DFT results

Task: estimate the ωB97X-D3(BJ) result for gaseous Te(SiH3)Cl⁻ (doublet, anion of: chloro(silyl)tellurium).
Answer: Te-Si internuclear distance 2.432 Å, Te-Cl internuclear distance 2.911 Å and Cl–Te–Si angle 71 °

Q: What does PBE0-D3(BJ) give for gaseous Te(SiMe3)Cl?
A: The Te-Si bond distance, center to ligand is 2.529 Å, the Te-Cl bond distance, center to ligand is 2.355 Å, the IAO charge on the central Te is 0.14 e and the q_Bader(Te), central atom is -0.08 e.

Task: estimate the ωB97X-D3(BJ) result for gaseous Te(SiH3)⁻ (singlet, anion of: (silyl)tellurium).
Answer: Te-Si internuclear distance 2.404 Å

Q: What does ωB97X-D3(BJ) give for gaseous Te(SiH3)2 (name: bis(silyl)tellurium)?
A: The r(Te-Si) (center to ligand) is 2.465 Å and the angle Si-Te-Si is 89 °.

Task: estimate the ωB97X-D3(BJ) result for gaseous Te(SiMe3)F (name: fluoro(trimethylsilyl)tellurium).
Answer: Te-Si internuclear distance 2.491 Å, Te-F internuclear distance 1.936 Å and F–Te–Si angle 92 °

Q: What does PBE0-D3(BJ) give for gaseous Te(SiH3)Cl?
A: The Te-Si bond distance, center to ligand is 2.498 Å, the Te-Cl bond distance, center to ligand is 2.345 Å, the IAO charge on the central Te is 0.21 e and the q_Bader(Te), central atom is -0.02 e.